Simulation summary

Ga₆PNAs₃Sb (Cm), biaxial ε∥ = -1%, (010) plane / DFT (PBE) / lattice parameter along the a axis 16.95 Å / cell length b 3.980 Å / lattice parameter c 7.859 Å / density ρ 5.212 g/cm³ / mean distance to the closest neighbouring atom 2.315 Å / smallest first-neighbour distance of arsenic 2.403 Å
MgCdZn2S4 (P3m1), -3% uniaxial strain along [0001] / DFT (PBE) / lattice parameter along the a axis 4.008 Å / lattice parameter c 12.67 Å / density ρ 3.727 g/cm³ / mean distance to the closest neighbouring atom 2.385 Å / smallest first-neighbour distance of magnesium 2.435 Å / longest Mg–neighbour distance in the first coordination sphere 2.437 Å